1. TaTi [#129], (001) facet, 6.4 Å thin film: DFT (r2SCAN) surface energy γ 1.6 J/m^2
2. hexagonal GST-147, Al_Sb center (site 2 of 2), 1/16 substitution: hybrid DFT (HSE06) (remark: doubtful: it includes the strain energy of another functional's geometry) ΔE_sub -0.8 eV
3. MgAl2GeN4 [Pm], As substituting for N (next to 1 Al, 1 Ge and 2 Mg), 1 in 16: DFT (r2SCAN) (remark: doubtful) ΔE_sub 4.9 eV
4. Li2SiSe3 [#36]: DFT-PBEsol heat of formation -0.9 eV per atom
5. Al2Ga2RhRu3Ta4 [#44]: hybrid DFT (HSE06) average volume per atom 15 Å^3/atom
6. Hf3S2SeTe3 [#157], isolated sheet, 1 ML: HSE06+D3(BJ) (remark: doubtful: this k-mesh is coarse for a metal) E_vac − E_VBM 5.1 eV
7. stannite copper zinc germanium sulfide [#121], Ga_Cu center, 1/10 substitution: hybrid DFT (HSE06) theoretical largest gap near E_F 1.072 eV, theoretical energy gap between occupied and unoccupied states 0.000 eV; vs measured: undoped Cu2ZnGeS4 (stannite, I-42m): band gap = 2.25 eV (300 K, direct)
8. Al3IrSc4 [#47], V_Al^{×} center (next to 4 Al, 2 Ir and 8 Sc), supercell size: 32 atoms, reference: pure elements: PET-MAD-S 1.6 (machine-learned potential) energy of formation 1.3 eV
9. Al4AsSb3 [#156], (11-20) facet, 6.4 Å thin film: DFT (LDA) E_vac − E_CBM 4.5 eV
10. SnBe2SiP4 [#82], (100) facet, 13.1 Å thin film: DFT (r2SCAN) E_vac − E_CBM 5.1 eV
11. D024 Pd3Zr [#194], (0001) facet, 11.5 Å thin film: DFT (r2SCAN) mean density of states in a window of roughly ±0.2 eV centred on E_F 0.194 states/eV per atom
12. Ca3TeC3 [#187]: hybrid DFT (HSE06) theoretical E_g 1.5 eV